Calculated properties

r2SCAN gives the (211) facet of YPd2 (Fd-3m) a surface energy of 1.43 J/m^2.